Task: estimate the r2SCAN+rVV10 result for GdMnSc30Te16S32 [Pmm2].
Answer: shear modulus 31 GPa and Young's modulus 79 GPa

Task: estimate the r2SCAN result for Pb2Lu11Y11O36 [Pm].
Answer: shear modulus 62 GPa and Young's modulus 162 GPa

Q: What does r2SCAN+rVV10 give for In2Sr3BaO6Cl2 [#4]?
A: The shear modulus is 40 GPa and the Young's modulus is 103 GPa.

Q: What does r2SCAN+rVV10 give for half-Heusler MgLiSb [#216]?
A: The shear modulus is 10 GPa and the Young's modulus is 28 GPa.

Task: estimate the r2SCAN+U result for alpha-VSr2O4 [#139].
Answer: shear modulus 74 GPa and Young's modulus 186 GPa

Q: What does r2SCAN give for MgF2 (magnesium fluoride) [#162]?
A: The shear modulus is 57 GPa and the Young's modulus is 144 GPa.
Measurements on MgF2 (P42/mnm) find a Young's modulus of 140 GPa (single crystal). Measurements on MgF2 (rutile, P42/mnm) find a shear modulus of 54.6 GPa (single crystal, 293 K, Hill average from single-crystal constants, ultrasonic pulse).

Task: estimate the r2SCAN result for Os2Mn [#10].
Answer: shear modulus 162 GPa and Young's modulus 403 GPa

Q: What does r2SCAN+U give for orthorhombic scandium molybdate?
A: The shear modulus is 24 GPa and the Young's modulus is 58 GPa.

Q: What does r2SCAN give for FeNi2Te4 [#12]?
A: The shear modulus is 30 GPa and the Young's modulus is 76 GPa.

Task: estimate the r2SCAN+rVV10 result for MnTiF8 [C2/m].
Answer: shear modulus 25 GPa and Young's modulus 61 GPa

Q: What does r2SCAN give for SnW5V [#139]?
A: The shear modulus is 115 GPa and the Young's modulus is 290 GPa.

Task: estimate the r2SCAN+rVV10 result for WSnTiO7 [#14].
Answer: shear modulus 53 GPa and Young's modulus 137 GPa

Q: What does r2SCAN give for TaSbO4F2 [P32]?
A: The shear modulus is 57 GPa and the Young's modulus is 116 GPa.

Task: estimate the r2SCAN result for IrLaS3 [#62].
Answer: shear modulus 47 GPa and Young's modulus 123 GPa

Q: What does r2SCAN give for samarium aluminate perovskite?
A: The shear modulus is 125 GPa and the Young's modulus is 309 GPa.
When it is measured, the shear modulus is 123 GPa (perovskite, isotropic aggregate).

Task: estimate the r2SCAN+rVV10 result for HgCdTeSe [I212121].
Answer: shear modulus 13 GPa and Young's modulus 37 GPa